Calculated properties

| Crystal | Space group | Theory | Calculated bandgap [eV] |
|---|---|---|---|
| Sn3GeSe4 | Pmc21 | HSE06 hybrid DFT | 1.08 |
| FeSi16H12 | P-1 | HSE06 hybrid DFT | 2.28 |